DFT results

- amorphous SiO2 with 4.1 OH groups/nm², Si atom (in a molecule with no bond to the surface; bonded to H and 3 N) of intact adsorbed SiH(NMe2)3, coverage = 0.69/nm2: r2SCAN on r2SCAN+rVV10 geometries (remark: one small patch, and a learned potential made the glass; the surface is metastable, as it has a lower form) Si Bader charge (ground state) 2.97 e, Q_Bader of Si (final state, incl. core-hole charge) 2.72 e, core-hole-induced increase in the adsorbate's Bader electron count (overestimates CT) 0.08
- bare Si(100) p(2×2) surface with tilted dimers, Si atom (in Cl3Si; bonded to 3 Cl, and to Si of the surface) of reacted SiCl4 (split into Cl3Si (on Si) and Cl (on Si)), coverage = 0.85/nm2: r2SCAN on r2SCAN+rVV10 geometries (remark: other products may be lower) Si Bader charge (ground state) 1.82 e, Q_Bader of Si (final state, incl. core-hole charge) 1.31 e, core-hole-induced increase in the adsorbate's Bader electron count (overestimates CT) 0.52